Computed values

## N₂OTi₂ (space group P3̄m1)
MACE-MPA-0 (machine-learned potential) results
remark: doubtful: the cell is unstable against strain in DFT
elastic constant C11: 331.1 GPa
elastic constant C12: 197.0 GPa
elastic constant C13: 150.6 GPa
elastic constant C33: 278.4 GPa
elastic constant C44: 57.08 GPa

## PtTa (space group Pm3̄m)
PET-OMat-S (machine-learned potential) results
remark: doubtful: the cell is unstable against strain in DFT
elastic constant C11: 185.9 GPa
elastic constant C12: 254.9 GPa
elastic constant C44: 42.05 GPa

## BrCsF₂ (space group P6₃/mmc), fixed CsIF₂ cell
PBEsol results
elastic constant C11: 14.98 GPa
elastic constant C12: 7.63 GPa
elastic constant C13: 7.93 GPa
elastic constant C33: 16.51 GPa
elastic constant C44: 0.05 GPa

## CrVZrN3 (space group P3m1)
r2SCAN results
remark: doubtful
elastic constant C11: 298.8 GPa
elastic constant C12: 310.8 GPa
elastic constant C13: 138.1 GPa
elastic constant C33: 436.1 GPa
elastic constant C44: 157.7 GPa

## Mn₂Sc (space group Fd3̄m)
PET-OMat-S (machine-learned potential) results
elastic constant C11: 138.5 GPa
elastic constant C12: 103.2 GPa
elastic constant C44: -10.14 GPa

## AlCuGaPt (space group F4̄3m)
PET-OMat-S (machine-learned potential) results
elastic constant C11: 128.3 GPa
elastic constant C12: 151.6 GPa
elastic constant C44: 46.71 GPa

## N₈Si₅Zr (space group I4̄)
PET-OMAD-S (machine-learned potential) results
remark: doubtful: the cell is unstable against strain in DFT
elastic constant C11: 219.0 GPa
elastic constant C12: 307.0 GPa
elastic constant C13: 181.1 GPa
elastic constant C33: 258.6 GPa
elastic constant C44: 110.1 GPa

## MnTiV₂ (space group Fm3̄m), fixed TiV₂Mo cell
MACE-MPA-0 (machine-learned potential) results
elastic constant C11: 145.1 GPa
elastic constant C12: 30.34 GPa
elastic constant C44: -21.62 GPa

## B₄N₅Sb (space group I4̄)
GFN1-xTB (tight binding) results
remark: doubtful: the cell is unstable against strain in DFT
elastic constant C11: 313.1 GPa
elastic constant C12: 315.1 GPa
elastic constant C13: 209.7 GPa
elastic constant C33: 475.1 GPa
elastic constant C44: 115.3 GPa

## In2Ga2NAs3 (space group P3m1)
SevenNet-l3i5 (machine-learned potential) results
elastic constant C11: -223.8 GPa
elastic constant C12: 351.3 GPa
elastic constant C13: 42.11 GPa
elastic constant C33: 123.8 GPa
elastic constant C44: 12.03 GPa

## AgCu₂InPt₂ (space group P3m1)
SevenNet-0 (machine-learned potential) results
elastic constant C11: 146.6 GPa
elastic constant C12: 135.6 GPa
elastic constant C13: 79.24 GPa
elastic constant C33: 169.0 GPa
elastic constant C44: -14.43 GPa

## As₂CNa₂ (space group I4/mmm)
PET-MAD-S 1.6 (machine-learned potential) results
remark: doubtful: the cell is unstable against strain in DFT
elastic constant C11: 38.00 GPa
elastic constant C12: 10.82 GPa
elastic constant C13: 7.54 GPa
elastic constant C33: 6.34 GPa
elastic constant C44: -5.06 GPa

## AuGa₂Ni (space group P3m1)
PET-OMat-S (machine-learned potential) results
elastic constant C11: 91.21 GPa
elastic constant C12: 87.45 GPa
elastic constant C13: 79.76 GPa
elastic constant C33: 146.8 GPa
elastic constant C44: -16.58 GPa

## Ag3P (space group Pm-3m)
MACE-MPA-0 (machine-learned potential) results
elastic constant C11: 126.2 GPa
elastic constant C12: 5.91 GPa
elastic constant C44: -3.59 GPa

## Ga₄TaZr (space group P6/mmm)
PET-OMat-S (machine-learned potential) results
remark: doubtful: the cell is unstable against strain in DFT
elastic constant C11: 98.70 GPa
elastic constant C12: 131.3 GPa
elastic constant C13: 93.81 GPa
elastic constant C33: 151.6 GPa
elastic constant C44: 55.92 GPa

## Ba2TlSbO6 (space group R-3)
r2SCAN results
remark: doubtful: the cell is unstable against strain in DFT
elastic constant C11: 163.6 GPa
elastic constant C12: 142.0 GPa
elastic constant C13: 85.89 GPa
elastic constant C33: 215.7 GPa
elastic constant C44: 34.15 GPa